* Ir1 Pt1 Si1(110) (#216), 6.0 Å film: HSE06 hybrid DFT (remark: doubtful) DOS within ~0.2 eV of E_F 0.428 states/eV per atom
* Hf1 N1 Zr2 (#36): vdW-DF3-opt1 DOS within ~0.2 eV of E_F 0.678 states/eV per atom
* Sc2ZrGa2, (101) film, about 12 Å thick (on the ordered crystal's own axes), with Sn for the outermost Ga: HSE06 hybrid DFT DOS within ~0.2 eV of E_F 0.682 states/eV per atom
* Ir1 Pt8(001) (#139), 5.8 Å film: r2SCAN+SOC DOS within ~0.2 eV of E_F 1.427 states/eV per atom
* Cs2WBr6 (Fm-3m): optB88-vdW DOS within ~0.2 eV of E_F 1.361 states/eV per atom
* Ni1 Rh1 Ta1 Zn1(100) (#119), 3.9 Å film: WC DOS within ~0.2 eV of E_F 0.616 states/eV per atom
* ZnIn8 (I4/mmm), (100) surface, 9.9 Å film: r2SCAN meta-GGA (remark: doubtful) DOS within ~0.2 eV of E_F 0.454 states/eV per atom
* Al2 Sc1(10-10) (#194), 13.8 Å film: r2SCAN+rVV10 DOS within ~0.2 eV of E_F 0.647 states/eV per atom
* Al1 In1 Sr6(100) (#139), 11.4 Å film: GGA-PBEsol DOS within ~0.2 eV of E_F 0.998 states/eV per atom
* Hf2 Se4 Te2 Ti1 (#8): optB88-vdW DOS within ~0.2 eV of E_F 0.249 states/eV per atom
* Ti1 Zn6 Zr5(010) (#65), 6.9 Å film: HSE06 hybrid DFT (remark: doubtful) DOS within ~0.2 eV of E_F 0.603 states/eV per atom
* Hf1 Ir5 Ta4 (#123): r2SCAN+SOC DOS within ~0.2 eV of E_F 0.744 states/eV per atom
* Sr2Ca6Ir (Fm-3m): optB88-vdW (remark: doubtful) DOS within ~0.2 eV of E_F 0.535 states/eV per atom
* Co1 Ge1 W1(10-10) (#189), 20.7 Å film: HSE12s (remark: doubtful: the cells may be in different spin or electronic states, so their differences needn't come from the stated change) DOS within ~0.2 eV of E_F 0.362 states/eV per atom, spin polarization P close to the Fermi level 8.49 %, max. atomic spin moment m_s 1.998 μB
* Ge1 Te2 Y3(11-20) (#164), 8.5 Å film: SCAN+rVV10 DOS within ~0.2 eV of E_F 0.495 states/eV per atom
* Co2 Pt1 Si2(100) (#127), 16.5 Å film: HSE06 hybrid DFT (remark: doubtful: a missing or small moment may come from starting with too little spin, or none) DOS within ~0.2 eV of E_F 0.458 states/eV per atom
* Nb1 Pd4(100) (#87), 6.2 Å film: r2SCAN+rVV10 DOS within ~0.2 eV of E_F 0.837 states/eV per atom
* Ti8C3N2 (C2/m), (110) surface, 10.2 Å film: GGA-PBEsol DOS within ~0.2 eV of E_F 0.843 states/eV per atom
* Al1 Co1 Fe4(101) (#123), 10.7 Å film: BEEF-vdW DOS within ~0.2 eV of E_F 0.770 states/eV per atom, spin polarization P close to the Fermi level -52.17 %, max. atomic spin moment m_s 2.907 μB
* Mo5 Ti1 V6(010) (#65), 19.4 Å film: r2SCAN meta-GGA DOS within ~0.2 eV of E_F 1.049 states/eV per atom
* Ag2 Ge1 Si1 Sr1(100) (#107), 4.4 Å film: DFT-LDA DOS within ~0.2 eV of E_F 0.596 states/eV per atom
* O4 Pd1 Ru1(100) (#65), 9.5 Å film: r2SCAN+rVV10 DOS within ~0.2 eV of E_F 0.635 states/eV per atom
* N1 Ni2 Ti6(110) (#12), 11.4 Å film: HISS DOS within ~0.2 eV of E_F 0.430 states/eV per atom
* Mg2YAs2 (P-3m1), (0001) surface, 13.7 Å film: HSE06 hybrid DFT DOS within ~0.2 eV of E_F 0.377 states/eV per atom
* Zn3 Zr1(0001) (#194), 10.8 Å film: GGA-PBEsol DOS within ~0.2 eV of E_F 0.678 states/eV per atom
* Sc6Zr2Ag, (10-10) film, about 15 Å thick (on the ordered crystal's own axes), with Y for the outermost Sc: HSE06 hybrid DFT DOS within ~0.2 eV of E_F 1.030 states/eV per atom
* Mo2 Nb3 W3(100) (#71), 9.0 Å film: r2SCAN+D3(BJ)-ATM DOS within ~0.2 eV of E_F 0.669 states/eV per atom
* Pt1 Ru1 (#166): GGA-PBEsol DOS within ~0.2 eV of E_F 1.381 states/eV per atom, avg. Fermi velocity v_F 4.391 10⁵ m/s
* Ir1 Sn1 Y1(001) (#62), 15.9 Å film: GGA-PBEsol DOS within ~0.2 eV of E_F 0.580 states/eV per atom
* Mo1 Ta2 W2 (#166): HSE06 hybrid DFT DOS within ~0.2 eV of E_F 0.467 states/eV per atom
* Ge1 Pt1 Zr1(001) (#62), 3.8 Å film: HSEsol DOS within ~0.2 eV of E_F 0.670 states/eV per atom
* Co2 La2 Mg1 (#71): rMS-RPBEl DOS within ~0.2 eV of E_F 0.657 states/eV per atom